Computed values

Rb6TeSF2 (Fm-3m)
functional: GGA-PBEsol
transverse speed of sound in a polycrystal: 1.847 km/s
elastic Debye temperature: 194.2 K

SrLa2P2N6 (#2), neutral N vacancy (site 3 of 3), 33-atom supercell
functional: CAM-B3LYP
calculated gap between filled and empty levels: 3.130 eV
net spin moment of the cell: 1 μB
largest spin moment on one atom: 0.126 μB

Ga2AlSb3 (#25), neutral Sb vacancy (site 1 of 4), 24-site supercell, all Δμ = 0 relative to the elemental phases
functional: GGA-PBEsol
remark: doubtful
formation energy: 3.02 eV

ZnTiN2 (I-42d), P substituting for N, 1 in 16
functional: vdW-DF2
remark: doubtful: it includes the strain energy of another functional's geometry
substitution energy: 2.28 eV

Ca8Pd6CuAg (Fmm2)
functional: PET-OMAD-S (machine-learned potential)
bulk modulus: 48 GPa

RuH (Fm-3m), (110) surface, 8.4 Å film
functional: r2SCAN meta-GGA
density of states within about 0.2 eV of the Fermi level: 0.592 states/eV per atom

Zr3Nb4N7 (#8), neutral N vacancy (site 7 of 7), 42-site supercell, all Δμ = 0 relative to the elemental phases
functional: GGA-PBEsol
remark: doubtful: the cell isn't fully relaxed
formation energy: 2.71 eV

ordered Ga0.4Al0.6(10-11) surface (#166), film thickness 5.0 Å
functional: vdW-DF-C09
work function: 3.84 eV

Pt5Cu4 (#139)
functional: MACE-MPA-0 (machine-learned potential)
formation energy: -0.11 eV per atom

LiSrAs (Pnma), (010) surface, 4.5 Å film
functional: r²SCAN+rVV10
electron affinity: 2.32 eV

AgGaTe2 (P21/c), (010) surface, 8.2 Å film
functional: SOGGA
ionization potential: 5.12 eV

MgAu5Ag2 (#12), substitutional Cd impurity at the Mg site, 1 in every 4 substituted
functional: GGA-PBEsol
density of states within about 0.4 eV of the Fermi level: 0.280 states/eV per atom

AgHg2I5 (#1), neutral Hg-on-Ag antisite defect, 32-atom supercell
functional: GGA-PBEsol
mean outward shift of the defect site's first shell of neighbours: 0.134 Å
largest shift of a host atom: 0.585 Å

Hf8C3N3S2 (#164), neutral N vacancy (site 2 of 2), 48-site supercell, all Δμ = 0 relative to the elemental phases
functional: r2SCAN meta-GGA
remark: doubtful
formation energy: 3.49 eV

potassium uranate (#139), neutral U vacancy, 35-atom supercell
functional: r2SCAN meta-GGA
net spin moment of the cell: 6 μB
largest spin moment on one atom: 1.009 μB

In3Te2 (R-3m), (11-20) surface, 8.6 Å film
functional: HSE06 hybrid DFT
remark: doubtful: it includes the strain energy of another functional's geometry
surface energy: 0.24 J/m²